* hexagonal Co₆GeSi (P-6m2, No. 187), (0001) facet: r2SCAN surface energy 1.4 J/m2
* tetragonal Sc₃WRu₄ (P4/mmm, No. 123), (421) facet: r2SCAN surface energy 2.5 J/m2
* SiTe4O4F20 (I-4), (301) surface: r²SCAN+rVV10 surface energy 0.1 J/m2
* TaW3Ir4Pt4 (Amm2), (102) surface: r2SCAN surface energy 2.7 J/m2
* cubic PdSn₂ (Fm-3m, No. 225), (110) facet: r2SCAN surface energy 0.7 J/m2
* tetragonal PtIr₂O₆ (P4₂/mnm, No. 136), (111) facet: r2SCAN surface energy 1.8 J/m2
* orthorhombic scandium monogermanide (Cmcm, No. 63), (101) facet: r2SCAN surface energy 1.1 J/m2
* monoclinic Li₈Th₃ZrTe₁₂ (C2, No. 5), (001) facet: r2SCAN surface energy 0.3 J/m2
* cubic Mg₂Pd₆B (Fm-3m, No. 225), (110) facet: r2SCAN surface energy 1.7 J/m2
* rhombohedral NiCo₃Ge₆Te₆ (R-3, No. 148), (0001) facet: r2SCAN surface energy 0.7 J/m2
* monoclinic Al₅Si₁₈C₂₀PN₄ (Pm, No. 6), (100) facet: r2SCAN (remark: may be polar) surface energy 3.1 J/m2
* orthorhombic Hf₃Ge₂As₄ (Pnma, No. 62), (101) facet: r²SCAN+rVV10 surface energy 1.4 J/m2